* Si [Fd-3m, no. 227], Al dopant on the Si lattice site at the Shockley partial with 90° between its line and Burgers vector, Burgers vector 1/6⟨112⟩, line along ⟨110⟩, glide plane (111), core structure: glide set, with the double-period reconstruction, one defect per 15.4 Å of line: r²SCAN (remark: this method missed its lab check) segregation energy to the dislocation with E_F at VBM + 0.07 eV, sign chosen so that positive means attraction 0.49 eV, segregation energy to the dislocation with E_F at VBM + 0.59 eV, sign chosen so that positive means attraction 0.49 eV